- α-AlNaO₂ (#166), neutral Al vacancy defect (Vac_Al): r2SCAN meta-GGA vacancy-induced change in total magnetic moment 3 Bohr magnetons
- TaSn₂CoS₈ (#6), neutral S vacancy defect (Vac_S): r2SCAN+rVV10 vacancy-induced change in total magnetic moment 1 Bohr magnetons
- YCuO3 (P63/mmc), neutral O vacancy: r2SCAN meta-GGA vacancy-induced change in total magnetic moment 0.00 Bohr magnetons
- KLiZnO2 (C2/m), neutral Zn vacancy: r2SCAN meta-GGA vacancy-induced change in total magnetic moment 1.95 Bohr magnetons
- CuCr2O7 (C2), neutral O vacancy: r2SCAN+U vacancy-induced change in total magnetic moment -2 Bohr magnetons
- Ac₄As₄O₁₃ (#1), neutral O vacancy defect (Vac_O): r2SCAN meta-GGA vacancy-induced change in total magnetic moment 0.00 Bohr magnetons
- BeCdSiSe₄ (#82), neutral Cd vacancy defect (Vac_Cd): r2SCAN+rVV10 vacancy-induced change in total magnetic moment 2 Bohr magnetons
- ZrAs₂O₇ (#15), neutral O vacancy defect (Vac_O): r2SCAN meta-GGA vacancy-induced change in total magnetic moment 0.00 Bohr magnetons
- BeCdK₄O₄ (#23), neutral Cd vacancy defect (Vac_Cd): r2SCAN meta-GGA vacancy-induced change in total magnetic moment 2 Bohr magnetons
- spinel Mn₃NiO₈ (#212), neutral O vacancy defect (Vac_O): r2SCAN+U vacancy-induced change in total magnetic moment 0.00 Bohr magnetons
- double perovskite NbAlSr₂O₆, neutral O vacancy defect (Vac_O): DFT (PBEsol) vacancy-induced change in total magnetic moment 0.00 Bohr magnetons
- AuAgS₂ (#14), neutral Ag vacancy defect (Vac_Ag): r2SCAN meta-GGA vacancy-induced change in total magnetic moment 0.00 Bohr magnetons
- Al₃LiB₂O₈ (#14), neutral B vacancy defect (Vac_B): r2SCAN meta-GGA vacancy-induced change in total magnetic moment 3 Bohr magnetons
- TaSbO₅ (#2), neutral O vacancy defect (Vac_O): r2SCAN meta-GGA vacancy-induced change in total magnetic moment 0.00 Bohr magnetons
- GaNdSrO₄ (#107), neutral O vacancy defect (Vac_O): r2SCAN meta-GGA (remark: 4f moments left out) vacancy-induced change in total magnetic moment 0.00 Bohr magnetons
- FeMnSr₂O₆ (#160), neutral O vacancy defect (Vac_O): r2SCAN+U vacancy-induced change in total magnetic moment 2 Bohr magnetons